GGA-PBEsol run on AlN (P63mc), ordered alloy with Ga on 1 of 4 Al sites, wurtzite structure, neutral Al3GaN4 cell of symmetry P3m1, Ga fills whole (0001) planes, in shear on (10-10) along [-12-10], other stresses relaxed finished: true shear stress τ at γ = 1.4% = 1.65 GPa, true shear stress τ at γ = 3.5% = 4.08 GPa, true shear stress τ at γ = 7% = 7.93 GPa, true shear stress τ at γ = 10.5% = 11.3 GPa, true shear stress τ at γ = 14% = 14.1 GPa, true shear stress τ at γ = 17.5% = 16.2 GPa
RPBE run on indium(III) phosphide (F-43m, cubic), under a constant hydrostatic pressure of 8 GPa, in shear on (111) along [11-2], other stresses relaxed, stress and strain counted from the hydrostatic state finished: true shear stress τ at γ = 21% = 2.76 GPa, true shear stress τ at γ = 24.5% = 2.88 GPa, true shear stress τ at γ = 28% = 2.93 GPa, true shear stress τ at γ = 31.5% = 2.89 GPa, true shear stress τ at γ = 35% = 2.72 GPa